First-principles data

crystal  space group  expt.  method  remark  result
Ti2Be3Zn (10-11) surface  P63/mmc, #194  -  r²SCAN  -  surface energy γ 2.36 J m⁻²
triclinic CuWO4  -  formation enthalpy -1105 kJ/mol (298 K)  r²SCAN  -  E_form -1.79 eV per atom
WAl (001) surface  P4/nmm, #129  -  PET-MAD, on structures that it relaxed and DFT didn't  on (001), next to Al and W  activation energy for dissociative chemisorption of H2(g) (ML potential energies and geometries) 0.93 eV; transition-state energy ETS for dissociative adsorption of H2 (ML force field for both relaxation and energies) 0.93 eV; E_ads(dissociated H2, adjacent fragments, MLIP//MLIP) -0.17 eV
NaAlTe3 (100) surface  P21/c, #14  -  r2SCAN+rVV10  about 0.5 eV more on a face of like energy  VBM depth below vacuum (semi-local functional) 4.58 eV; semi-local DFT electron affinity (EA) 3.52 eV
AcIr2Ga2  P4/nmm, #129  -  r²SCAN  -  elongation of the Wulff shape 1.01; Wulff shape flatness 1; fractional area of the dominant set of symmetry-equivalent faces on the Wulff polyhedron 44 %; surface energy weighted by Wulff facet area fractions 1.34 J m⁻²; formation energy ΔEf for a 5 nm crystallite -0.579 eV per atom; equilibrium morphology sphericity 0.95
Sc2TiO5  Cmc21, #36  -  r²SCAN  -  ion-clamped dielectric constant (r²SCAN) 4.40
NbWS4  Pm, #6  -  r2SCAN+D4  -  E_form -1.06 eV per atom
LiHfAl6  P4/mmm, #123  -  r²SCAN  -  shear modulus μ 63 GPa; Young's modulus 153 GPa